{"compound": "ordinary-density a-SiO2 from a bond-switching model, with one extra Mo atom", "system": "charge state q = +1, arithmetic mean over cells", "method": "DD-PBE0 on r2SCAN geometries", "remark": "not checked against measurements; the glass is a bond-switching model", "Em (10 Å, from lowest-energy site) [eV]": 0.66}
{"compound": "Ni atom dissolved interstitially in amorphous SnO2", "system": "charge state q = +3, arithmetic mean over cells", "method": "PBEsol on r2SCAN geometries", "remark": "not checked against measurements; a learned potential made the glass; a saddle is unconfirmed; a lower path may be missing", "Em (10 Å, from lowest-energy site) [eV]": 3.11}
{"compound": "Ge atom dissolved interstitially in amorphous La2O3", "system": "charge state q = +2, arithmetic mean over cells", "method": "r2SCAN+rVV10 on r2SCAN geometries", "remark": "not checked against measurements; a learned potential made the glass; a saddle is unconfirmed; a lower path may be missing; the glass settles at the lowest site, which raises the barrier", "Em (10 Å, from lowest-energy site) [eV]": 6.08}
{"compound": "added Mg atom in borophosphosilicate glass, 3 B + 2 P per 14 Si", "system": "charge state q = 0, arithmetic mean over cells", "method": "r²SCAN", "remark": "not checked against measurements; the glass is a bond-switching model; a lower path may be missing", "Em (10 Å, from lowest-energy site) [eV]": 2.43}
{"compound": "interstitial Ag atom in amorphous hydrogenated silicon carbonitride, a-SiCN:H, containing 39 at.% H", "system": "charge state q = +1, arithmetic mean over cells", "method": "r2SCAN+rVV10 on r2SCAN geometries", "remark": "not checked against measurements; the glass is a bond-switching model", "Em (10 Å, from lowest-energy site) [eV]": 1.18}
{"compound": "Ag atom dissolved interstitially in amorphous AlN", "system": "charge state q = +1, arithmetic mean over cells", "method": "r²SCAN", "remark": "not checked against measurements; a learned potential made the glass; a lower path may be missing", "Em (10 Å, from lowest-energy site) [eV]": 2.84}
{"compound": "an extra Ta atom in amorphous In2O3", "system": "charge +5, mean over cells", "method": "PBEsol on r2SCAN geometries", "remark": "not checked against measurements; a learned potential made the glass; a saddle is unconfirmed; a lower path may be missing", "Em (10 Å, from lowest-energy site) [eV]": 6.98}
{"compound": "additional Sb atom in organosilicate glass (SiCOH) containing one CH3 group for every three Si", "system": "charge state q = 0, arithmetic mean over cells", "method": "HSE06 on r2SCAN geometries", "remark": "not checked against measurements; the glass is a bond-switching model", "Em (10 Å, from lowest-energy site) [eV]": 2.23}
{"compound": "Au atom dissolved interstitially in amorphous Al2O3", "system": "charge state q = +1, arithmetic mean over cells", "method": "HSE06 on r2SCAN geometries", "remark": "not checked against measurements; a learned potential made the glass; a lower path may be missing", "Em (10 Å, from lowest-energy site) [eV]": 3.16}
{"compound": "extra molybdenum atom in amorphous SiOₓ where x = 1.75", "system": "charge state q = 0, arithmetic mean over cells", "method": "r2SCAN+rVV10 on r2SCAN geometries", "remark": "not checked against measurements; the glass is a bond-switching model", "Em (10 Å, from lowest-energy site) [eV]": 2.13}
{"compound": "an extra Ag atom in amorphous In2O3", "system": "charge +2, mean over cells", "method": "PBEsol on r2SCAN geometries", "remark": "not checked against measurements; a learned potential made the glass; charge or spin leaves the guest in some cells", "Em (10 Å, from lowest-energy site) [eV]": 2.50}
{"compound": "an extra Rh atom in amorphous SiO2 of low density", "system": "charge +1, mean over cells", "method": "r2SCAN+rVV10 on r2SCAN geometries", "remark": "not checked against measurements; the glass is a bond-switching model", "Em (10 Å, from lowest-energy site) [eV]": 0.73}
{"compound": "Pd atom dissolved interstitially in amorphous HfO2", "system": "charge state q = 0, arithmetic mean over cells", "method": "HSE06 on r2SCAN geometries", "remark": "not checked against measurements; a learned potential made the glass; may be too low, as a lower state was found", "Em (10 Å, from lowest-energy site) [eV]": 2.34}
{"compound": "added Zn atom in a-Si:H (H content 10 at.%)", "system": "charge state q = 0, arithmetic mean over cells", "method": "r²SCAN", "remark": "not checked against measurements; a learned potential made the glass; a saddle is unconfirmed; a lower path may be missing; may be too low, as a lower state was found", "Em (10 Å, from lowest-energy site) [eV]": 1.91}
{"compound": "an extra Sr atom in organosilicate glass (SiCOH) with one methyl group to three Si", "system": "charge +2, mean over cells", "method": "PBEsol on r2SCAN geometries", "remark": "not checked against measurements; the glass is a bond-switching model", "Em (10 Å, from lowest-energy site) [eV]": 1.12}
{"compound": "Ni atom dissolved interstitially in amorphous ZrSiO4", "system": "charge state q = +2, arithmetic mean over cells", "method": "r2SCAN+rVV10 on r2SCAN geometries", "remark": "not checked against measurements; a learned potential made the glass", "Em (10 Å, from lowest-energy site) [eV]": 1.96}